polar o-Hf0.5Zr0.5O2 with 6.25% of the cations replaced by Y and 1.56% of the O sites left vacant as compensation ((111) film, 0% biaxial strain, one Hf15Zr15Y2O63 SQS) was studied in r²SCAN+rVV10, where its effective coordination number around O equals 3.4 and its mean interatomic distance from O to its bonded neighbors equals 2.140 Å.

Within r²SCAN+rVV10, Ge-doped monoclinic Hf0.5Zr0.5O2 (P21/c) with 25% of cation sites substituted (zero stress, one Hf12Zr12Ge8O64 special quasirandom structure (SQS)) (remark: the monoclinic phase is strongly distorted) is found to have an effective coordination number around O of 2.8 and a mean interatomic distance from O to its bonded neighbors of 2.034 Å.

Within r²SCAN+rVV10, P42/nmc-phase Hf0.5Zr0.5O2 whose cation sites are 3.12% Ca and whose O sites are 1.56% vacant, the vacancies compensating the dopant (coherent with the (111) plane of the polar phase at +1% biaxial strain, in its own most stable orientation, one SQS supercell (Zr16Hf15CaO63)) is found to have an effective coordination number around O of 3.3 and a mean interatomic distance from O to its bonded neighbors of 2.143 Å.

Within r²SCAN+rVV10, co-substituted layered hexagonal AlN (no buckling allowed) with Mg at a cation fraction of 4.17% and O at an anion fraction of 4.17% (zero stress, one Al46Mg2N46O2 special quasirandom structure (SQS)) is found to have an effective coordination number around O of 4.2 and a mean interatomic distance from O to its bonded neighbors of 1.963 Å.